Computed values

Q: What does rev-vdW-DF2 give for SiH3I_ad → SiH2I_ad + H_ad on the (010) facet of ScSi terminated by both Sc and Si (axis lengths c < a < b) (remark: this method missed its lab check; the path may rise further; the barrier may be far too high, as the path may not begin at the reactant's lowest pose; it probably has a faster way to split; only an estimate, as no saddle converged)?
A: The ETS − E(gas-phase reactant) is -0.69 eV.

Task: estimate the RPBE on r2SCAN geometries result for Fe migration by the vacancy mechanism in AuAl2 in Fm-3m (on Al's site, paired with a vacancy of Al) (remark: the same calculation in r2SCAN missed its lab check; a lower path may be missing).
Answer: activation energy of diffusion at a fixed vacancy concentration 0.74 eV

Task: estimate the ωB97M-V//r2SCAN+rVV10 result for the reaction Ga(NMe3)2* + 3 F* → Ga vacancy + GaF3(NMe3)2(g) at a top Ga atom (originally bonded to 5 F) on GaF3(01-12) slab at its fivefold-coordinated site (2.01 nm² slab cell) (remark: not checked against measurements; a state may be metastable).
Answer: etch product desorption energy 2.83 eV

Task: estimate the transition-state theory on PBEsol with r2SCAN+rVV10's prefactor result for a single Al adatom on Al(111) with 25% of the surface-layer atoms replaced by Au (remark: not checked against measurements; the added element's arrangement is assumed).
Answer: rate constant k_hop(25 °C) per path, easiest direction 1.8e+07 s⁻¹, rate constant k_hop(100 °C) per path, easiest direction 2.2e+08 s⁻¹, rate constant k_hop(250 °C) per path, easiest direction 3.9e+09 s⁻¹ and rate constant k_hop(400 °C) per path, easiest direction 1.9e+10 s⁻¹

Task: estimate the HSE06 on r2SCAN geometries result for an O atom (bonded to 3 In and 1 Zn; 2.91 Å from the defect) at an O vacancy holding one H (charge +1; as H on metal; the missing O was bonded to 3 In; nearest metals In at 2.1 Å, In at 2.2 Å, In at 2.6 Å, Ga at 2.7 Å and Ga at 3.2 Å) in amorphous In-Ga-Zn oxide (In:Ga:Zn = 2:1:3) (remark: such values missed their lab check; a learned potential made the glass).
Answer: ¹⁷O NMR quadrupolar coupling parameter C_Q 2.41 MHz

Task: estimate the r2SCAN+rVV10 result for the reaction GeCl3* → GeCl2* + Cl* (decomposition of an adsorbed fragment; the group's Cl moves to a surface Si atom that is two bonds from its site, and its Ge atom bonds to a surface Si atom that is two bonds from its site) at the two atoms of one dimer (Si-GeCl3 and Si-Cl) on clean Si(001)-(2×1) apart from the reaction site (in-plane supercell area 2.36 nm²) (remark: not checked against measurements; the surface rearranged as it relaxed).
Answer: reaction energy for forming the product at the most favorable site found -1.23 eV

Q: What does HSE06 give for interstitial O atom in the vicinity of the a-ZrO2/a-Al2O3 interface (layer: amorphous Al2O3, distance from interface 1: 0.9 Å, bonded atoms: 2 Al + 1 Zr (charge +2), 3 Al (charge -2)) (remark: one site in one model; the defect moves or rebonds away from this site; not converged with the cell's size; its depth differs with its charge; this method missed its lab check)?
A: The effective correlation energy U_eff at charge state 0 is 2.13 eV and the effective correlation energy U_eff at charge state -1 is -1.78 eV.

Task: estimate the HISS result for a near-interfacial V_O center in the SiO2 (amorphous)/β-Ga2O3(-201) stack (5.1 Å into the amorphous SiO2 from interface 1, total charge 0, reaction: Si-Si + H2 → Si-H + H-Si) (remark: one path at one site in one model; not checked against measurements).
Answer: reverse barrier 2.88 eV

Q: What does optB88-vdW on rev-vdW-DF2 geometries give for an ordered monolayer of the phosphonic acid C11H26NO3P (R-PO(OH)2 → RPO3H* + ½ H2, R = 11-aminoundecyl) on bare NiAl(110) (4.33 molecules per nm², 1 per cell) (remark: not checked against measurements; noisy by about 0.05 eV)?
A: The work function Φ of the uncoated substrate is 4.92 eV.

Task: estimate the HSE06 result for O on C's site next to Ti on Si's site in 4H-SiC in P63mc (4H polytype, charge -1, spin 1/2, on the hexagonal site of C and the quasi-cubic site of Si, about Cs symmetry, nucleus: Ti with 1 O at 2.04 Å, 3 C at 2.07 to 2.30 Å and 1 Si at 2.61 Å, part of the defect and with the most spin).
Answer: ∫(ρ↑ − ρ↓) dV over the atom's Voronoi cell 0.844 electrons, l = 0 projected spin population in the atom's PAW sphere 0.008 electrons, p-projected spin magnetization within the atom's PAW sphere 0.006 electrons and d-orbital spin population in the atom's PAW sphere 0.757 electrons

Q: What does HISS give for a vanadium-for-La substitution in hexagonal La2O3 (N↑ − N↓ equivalent to 3 μB at q = -1 and 4 μB at q = -2, higher-lying local minimum at q = -1) (remark: it has rearranged away from the named sites; such values missed their lab check)?
A: The relaxation energy in charge state -1, from the equilibrium geometry of charge state -2 is 1.26 eV, the Huang–Rhys factor for lattice relaxation after the charge-state change -2 → -1, evaluated in charge state -1 is 37, the effective phonon energy ħΩ in charge state -1, along the -1/-2 configuration coordinate is 29 meV, the relaxation energy in charge state -2, from the equilibrium geometry of charge state -1 is 1.15 eV, the Huang–Rhys factor for lattice relaxation after the charge-state change -1 → -2, evaluated in charge state -2 is 33 and the effective phonon energy ħΩ in charge state -2, along the -1/-2 configuration coordinate is 30 meV.

Q: What does rev-vdW-DF2 give for the band of the Si-O stretch of OH bonded to Si (mixed with the bend of OH bonded to Si; motion of the slab's own bonds; 6 modes per cell) at the reacting site before the step O-H* + SiMe3(NMe2) → O-SiMe3* + HNMe2 on α-cristobalite SiO2(101) with 4.9 single silanols per nm² (1.6 nm² cell) (remark: such values missed their lab check in r2SCAN+rVV10)?
A: The harmonic band position averaged over modes with intensities as weights is 894 1/cm.

Task: estimate the LAK on r2SCAN geometries result for an H atom (neighbours Ga at 1.54 Å (which has 3 O); nearest O at 2.24 and 2.62 Å) at an O vacancy with one H 3.0 Å away (charge 0; as H on metal; the missing O was bonded to 2 Ga and 1 Zn; the metals nearest to the vacant site are Zn at 2.1 Å, In at 2.1 Å, In at 2.5 Å, Ga at 3.2 Å and Ga at 3.6 Å) in amorphous In-Ga-Zn oxide (In:Ga:Zn = 2:3:1) (remark: a learned potential made the glass; this form is never the stable one in HSE06).
Answer: site-projected s spin magnetisation (PAW sphere) 0.002 electrons

Q: What does PBEsol give for W at the Cu/TaN coincidence phase boundary, (111) plane of Cu against the N-terminated (0001) plane of WC-type TaN (one solute per 0.66 nm² of interface, lattice-matched at 4:3 surface cells with a 30° twist, mismatch strain of -0.6% and -0.6% taken up by TaN) (remark: the same calculation in r2SCAN missed its lab check; an idealized interface, with no sites tried inside the TaN; the two sides sheared, so it depends on the coverage; the fracture surfaces are metastable)?
A: The change in ideal work of separation per segregant atom, Rice-Wang thermodynamic model, segregant on the Cu fracture surface (negative if embrittling) is 2.35 eV.

Q: What does r2SCAN ΔSCF on r2SCAN+rVV10 geometries give for an I atom (bonded to H, and to Ir of the surface) of intact adsorbed HI on bare Ir(111) (coverage 0.98 per nm²) (remark: not checked against measurements; at best metastable, as a reacted form is lower)?
A: The ΔBE(I 3d5/2) vs. I bonded to H in HI(g) (adsorbate-free surface work function Φ added) is -1.23 eV, the I 3d5/2 BE shift, initial-state part (adsorbate-free surface WF added, reference: I bonded to H in gas-phase HI) is 2.24 eV and the I 3d5/2 BE shift due to final-state effects, referenced to I bound to H in HI vapor (WF of the adsorbate-free surface added to the BE) is -3.47 eV.

Task: estimate the ωB97M-V/C-PCM//B3LYP-D4 with no outer waters result for the reduction half-reaction of [SbOF3(OH)2]²⁻ in aqueous solution, [SbOF3(OH)2]²⁻ + 2 H⁺ + 2 e⁻ → [SbF3(OH)2]²⁻ + H2O (remark: the same calculation in ωB97M-V/SMD missed its lab check).
Answer: standard electrode potential relative to the standard hydrogen electrode (SHE) 0.57 V

Q: What does ωB97M-V//ωB97X-D3(BJ) give for gaseous PMe2(OiPr) (name: isopropoxydimethylphosphine)?
A: The cation relaxation energy (E_relaxed − E_neutral geometry) is -0.91 eV.

Task: estimate the HSE06 on r2SCAN+rVV10 geometries result for Sr/Sn co-substituted wurtzite GaN with cation-site fractions of 16.7% Sr and 16.7% Sn (zero stress, single Ga32Sr8Sn8N48 SQS, lowest-energy unconstrained switching path found, 48 f.u. reversed) (remark: not checked against measurements).
Answer: barrier height for polarization switching 62.9 meV per formula unit

Q: What does DLPNO-CCSD(T)/CBS//B3LYP-D4 plus ωB97M-V/SMD solvation give for F⁻-induced Si–Si bond scission in the silicon model cluster SiH(SiH3)2–SiH3 in water (3 added explicit waters, c(etchant) = 1 mol/L, along the associative path) (remark: this method missed its lab check; the change with temperature is unreliable)?
A: The log10 of the Eyring rate constant per bond (s⁻¹) at 80 °C and 1 M etchant is -7.3.

Task: estimate the r2SCAN with HSE06 band edges result for a Fe-for-Pb substitution in rhombohedral lead zirconium titanium oxide (Pb2ZrTiO6) in #160 (lattice site of multiplicity 3 and Wyckoff letter a, bonded to 9 O, bond lengths averaging 2.77 Å) (remark: a lower state may be missing; less sure for a partly filled d or f shell; the host's gap is unsure; this method missed its lab check).
Answer: charge-state transition level (3+/2+) referenced to the VBM 0.36 eV, charge-state transition level (3+/2+) under the CBM 3.52 eV, charge-state transition level (2+/1+) referenced to the VBM 0.97 eV, charge-state transition level (2+/1+) under the CBM 2.91 eV, charge-state transition level (1+/0) referenced to the VBM 2.01 eV and charge-state transition level (1+/0) under the CBM 1.87 eV

Task: estimate the LC-ωPBE-D3(BJ)/SMD//B3LYP-D4 result for the cleavage of the Ga–N bond by aqueous HF2⁻ in the Ga(OH)F(H2O)-NHGa(OH)2(H2O) cluster model of GaN (3 additional explicit water molecules, 1 M etchant, pathway in which the metal first binds the incoming group) (remark: this method missed its lab check; the metal has fewer neighbors than in many solids, so may react far more easily than its film; the metal may hold too few waters; ωB97M-V's barriers on metals are below measured ones; forms with a further bridge, which can be much lower, were left out).
Answer: Gibbs energy of activation at 25 °C taken as the largest increase from the reactants or any preceding minimum 66.8 kJ mol⁻¹ and log10 of the Eyring rate constant per bond (s⁻¹) at 25 °C and 1 M etchant 1.1

Task: estimate the PBEsol (partly with r2SCAN force constants) + T-matrix and Boltzmann transport result for substitutional Ir in α-Ge (charge state q = 0, spin S = 1/2, defect density 1×10²⁰ cm⁻³) (remark: the same calculation in r2SCAN missed its lab check; leaves out scattering by the defect's spin or reorientation; from a small supercell, whose images affect the defect strongly; the host's gap nearly or wholly closes in this functional; sensitive to a small gap between the defect's levels).
Answer: average inverse phonon lifetime due to defects at 0.5 THz 0.21 ns⁻¹, average inverse phonon lifetime due to defects at 1 THz 5.9 ns⁻¹, average inverse phonon lifetime due to defects at 1.5 THz 140 ns⁻¹, average inverse phonon lifetime due to defects at 2 THz 80 ns⁻¹, average inverse phonon lifetime due to defects at 3 THz 69 ns⁻¹ and average inverse phonon lifetime due to defects at 4 THz 22 ns⁻¹

Task: estimate the LDA on r2SCAN+rVV10 geometries result for a free-standing (110) film of 10 cation layers cut from rock salt (Fm-3m) ZnO (2×2 cell, with 3 H2O taken up on each face per 51 Å² cell) (remark: not checked against measurements).
Answer: energy with respect to bulk wurtzite (P63mc) and gas-phase H2O at 0 K 180.3 meV per cation and polymorph energy of the parent crystal versus bulk wurtzite (P63mc) 216.6 meV per cation

Q: What does PBEsol+SOC + Landauer transport give for the S-decorated Σ9 (114)[1-10] symmetric tilt grain boundary in bcc W (interstitial, 2.35 solute atoms/nm²) (remark: the same calculation in r2SCAN missed its lab check on pure metals' clean boundaries; may not be converged)?
A: The excess specific resistance relative to the clean boundary is 0.21 fΩ m², the Sharvin-corrected specific resistance is 1.81 fΩ m², the R̄ is 59.4 % and the Landauer conductance per unit cross-sectional area is 0.3281 ×10¹⁵ S/m².